[DFT (LDA)] ScOCl (space group C2/m): calculated band gap Eg = 3.9 eV